Simulation summary

We ran PBE+D3(BJ) on LaYC$_2$I$_2$ (Cm) ((001) plane strained biaxially by +1.2%) and found that its calculated energy gap is 0.00 eV.

We ran HSE06@PBE on AsF$_5$ (I4/m) (at a pressure of 0.5 GPa) and found that its calculated energy gap is 6.04 eV.

When MnFePtNi9 (Amm2) is calculated with WC, the magnetic moment is 0.99 μB per atom.

When Ti4CN3 (C2/m) is calculated with GFN1-xTB (tight binding) (remark: without LO-TO splitting), the highest phonon wavenumber at q = 0 (without LO–TO splitting) is 538 cm^-1.

We ran MACE-MPA-0 (machine-learned potential) on PbSrHfNbO$_6$ (F$\bar{4}$3m) ((001) plane strained biaxially by -1%) and found that its energy difference ΔE with respect to the unstrained lattice is 2.927 meV/atom and its avg. in-plane stress (+ = tension) is -3.383 GPa.

We ran PET-OMat-S (machine-learned potential) on Co2PtO4 (Imma) (remark: not the ground state; without LO-TO splitting) and found that its highest phonon wavenumber at q = 0 (without LO–TO splitting) is 580 cm^-1.

When the platinum palladium silicide Pt$_5$Pd$_3$Si$_8$ (Pm) is calculated with PBEsol, the density of states within about 0.4 eV of the Fermi energy is 0.254 states/eV per atom.

We ran optB88-vdW on the zirconium molybdenum phosphide ZrMoP$_2$ (Imm2) (uniaxial [001] strain of +1.5%, laterally clamped) and found that its calculated energy gap is 0.00 eV.

We ran PBE+D3(BJ) on Sn2GeSe6 (P-31m) and found that its mean atomic volume is 24.6 Å³ per atom.

We ran r2SCAN on PAs (R3m) and found that its mean atomic volume is 19.7 Å³ per atom.

When the barium zirconium tin oxide Ba$_6$ZrSnO$_2$ (P4/mmm) is calculated with r2SCAN, the density of states within about 0.2 eV of the Fermi energy is 1.115 states/eV per atom.

We ran PET-OMAD-S (machine-learned potential) on ordered Hg$_{0.5}$Zn$_{0.5}$S (P4/mmm) (remark: without LO-TO splitting) and found that its highest phonon wavenumber at q = 0 (without LO–TO splitting) is 300 cm^-1.

When the copper hafnium vanadium oxide Cu$_2$HfVO$_4$ (P4/mmm) (lattice parameters set to Li$_2$HfVO$_4$ values) is calculated with LAK, the magnetic moment is 0.32 μB per atom.

We ran r2SCAN on HfNbO4 (C2/m, #12) (remark: doubtful) and found that its hole effective mass (harmonic mean over directions) is 1.974 mₑ.

We ran PBEsol on Ti$_2$PbCN$_2$ (P3m1) (lattice parameters set to Ti$_2$NiCN$_2$ values) (remark: doubtful) and found that its density of states within about 0.2 eV of the Fermi energy is 0.148 states/eV per atom.

We ran PBE on the platinum palladium ruthenium silicide Pt$_2$Pd$_3$RuSi$_3$ (Pm) (uniaxially strained by -2.25% along [100]) and found that its density of states within about 0.2 eV of the Fermi energy is 0.401 states/eV per atom.